Calculated properties

compound	symmetry	method	result
InGaAlP3	P3m1, no. 156	PET-MAD-S 1.6 (machine-learned potential)	Hill-averaged shear modulus G_H 40.91 GPa; Young's modulus (Voigt–Reuss–Hill average) 103.5 GPa; C11 134.0 GPa; C12 45.86 GPa; C13 37.34 GPa; C33 153.6 GPa
Ti2SnN3Br	P4/mmm	PET-OMat-S (machine-learned potential)	Hill-averaged shear modulus G_H 73.98 GPa; Young's modulus (Voigt–Reuss–Hill average) 190.0 GPa; C11 329.0 GPa; C12 78.45 GPa; C13 63.79 GPa; C33 261.6 GPa
Ge2N2O	Cmc21	MACE-MPA-0 (machine-learned potential)	Hill-averaged shear modulus G_H 50.53 GPa; Young's modulus (Voigt–Reuss–Hill average) 125.6 GPa; Hill-averaged Poisson ratio 0.243; longitudinal wave velocity of the polycrystalline aggregate 5.787 km s⁻¹; transverse sound velocity v_t of the polycrystalline aggregate 3.373 km s⁻¹; elastic Debye temperature θ_D 460.5 K
Si5C3	P-43m, no. 215	MEAM (force field)	Hill-averaged shear modulus G_H 85.48 GPa; Young's modulus (Voigt–Reuss–Hill average) 215.5 GPa; ΔE_mix vs. Fd-3m Si and Fd-3m C 50.33 meV/atom; Hill-averaged Poisson ratio 0.261; Vickers hardness (empirical model) 12.91 GPa; longitudinal wave velocity of the polycrystalline aggregate 9.607 km s⁻¹